DFT results

1. vacuum-separated HfO$_{2}$ (010) slab containing 8 cation planes and constructed from the non-centrosymmetric orthorhombic structure (space group Pca2_1), polar axis: c, adsorbates: none: r2SCAN+rVV10 (remark: not checked against measurements) polar displacement in the film's middle as a share of the bulk's (along the bulk's direction) 105 %, polar displacement of the cations relative to the anions in the film's middle (in-plane magnitude) 0.303 Å, polar displacement of the cations relative to the anions in the film's middle (out-of-plane magnitude) 0.000 Å
2. vacuum-separated ZrO$_{2}$ (111) slab containing 3 cation planes and constructed from the non-centrosymmetric orthorhombic structure (space group Pca2_1), polar c axis, F⁻ adsorption on the positive face and F-for-O substitution on the negative face, 1 of each per 46 Å² surface cell: r2SCAN+rVV10 (remark: not checked against measurements) polar displacement in the film's middle as a share of the bulk's (along the bulk's direction) 102 %, polar displacement of the cations relative to the anions in the film's middle (in-plane magnitude) 0.227 Å, polar displacement of the cations relative to the anions in the film's middle (toward the positive face) 0.187 Å